DFT results

CuAg2 (Fmmm); DFT (r2SCAN); theoretical energy gap: 0.00 eV
rhombohedral In2SbAlAs4 (R3m); hybrid DFT (HSE06); formation enthalpy: -0.15 eV atom⁻¹
hexagonal TiVGe (P-62m); DFT (LDA); net magnetization: 0.09 μB/atom
cubic Lu2Zr2Se7 (Fd-3m); DFT (r2SCAN); effective mass of electrons: 0.31 m_e
monoclinic ZrTi2S2Se4 (C2); r2SCAN+rVV10; lowest Γ-point phonon frequency excluding acoustic modes (imaginary reported as negative): 73.06 cm^-1
monoclinic Ti6Al3C2N (Cm); DFT (PBEsol); density of states within about 0.4 eV of the Fermi energy: 0.443 states/eV per atom
PbTl2Se2O8 (R-3m); hybrid DFT (HSE06); theoretical minimum direct band gap: 5.093 eV
tetragonal HfTiNbAu (P4mm); WC; density of states within about 0.2 eV of the Fermi energy: 0.991 states/eV per atom; average band velocity magnitude at EF: 3.644 10⁵ m/s